{"formula": "ordered BeTe0.6Se0.4", "sg": "C2", "case": "temperature: 300", "xc": "Boltzmann equation in r2SCAN+rVV10", "orientation-averaged phonon thermal conductivity at room temperature from r²SCAN Boltzmann transport calculations [W/(m K)]": 38.04, "minimum over directions of the lattice thermal conductivity κ_l at room temperature from r2SCAN Boltzmann transport [W/(m K)]": 35.50, "lattice thermal conductivity anisotropy ratio κ_max/κ_min at room temperature (BTE, r2SCAN)": 1.14, "⟨Γ/ω⟩ (phonon BTE, r2SCAN, 300 K) [%]": 0.25, "coherence fraction κ_C/(κ_P + κ_C) at room temperature from r2SCAN BTE calculations [%]": 0.25}
{"formula": "Cd5Se4S", "sg": "I-4", "case": "temperature: 300", "xc": "Boltzmann equation in r2SCAN+rVV10", "orientation-averaged phonon thermal conductivity at room temperature from r²SCAN Boltzmann transport calculations [W/(m K)]": 5.88, "minimum over directions of the lattice thermal conductivity κ_l at room temperature from r2SCAN Boltzmann transport [W/(m K)]": 5.32, "lattice thermal conductivity anisotropy ratio κ_max/κ_min at room temperature (BTE, r2SCAN)": 1.16, "r2SCAN+vdW average phonon linewidth-to-frequency ratio at room temperature [%]": 2.4, "coherence fraction κ_C/(κ_P + κ_C) at room temperature from r2SCAN BTE calculations [%]": 2.24}
{"formula": "Sc2TiO5", "sg": "Cmcm", "case": "temperature: 300, grain: 20", "xc": "Boltzmann equation in r2SCAN", "orientation-averaged phonon thermal conductivity at room temperature from r²SCAN Boltzmann transport calculations [W/(m K)]": 9.29, "minimum over directions of the lattice thermal conductivity κ_l at room temperature from r2SCAN Boltzmann transport [W/(m K)]": 8.32, "lattice thermal conductivity anisotropy ratio κ_max/κ_min at room temperature (BTE, r2SCAN)": 1.18, "⟨Γ/ω⟩ (phonon BTE, r2SCAN, 300 K) [%]": 2.54, "coherence fraction κ_C/(κ_P + κ_C) at room temperature from r2SCAN BTE calculations [%]": 7.49, "mean phonon thermal conductivity κ_ph at room temperature and 20 nm grain size calculated with the r2SCAN functional [W/(m K)]": 4.09}
{"formula": "CdCu2SiSe2S2", "sg": "Pmn2_1", "case": "temperature: 300", "xc": "Boltzmann equation in r2SCAN", "orientation-averaged phonon thermal conductivity at room temperature from r²SCAN Boltzmann transport calculations [W/(m K)]": 2.83, "minimum over directions of the lattice thermal conductivity κ_l at room temperature from r2SCAN Boltzmann transport [W/(m K)]": 2.11, "lattice thermal conductivity anisotropy ratio κ_max/κ_min at room temperature (BTE, r2SCAN)": 1.51, "⟨Γ/ω⟩ (phonon BTE, r2SCAN, 300 K) [%]": 2.87, "coherence fraction κ_C/(κ_P + κ_C) at room temperature from r2SCAN BTE calculations [%]": 3.45}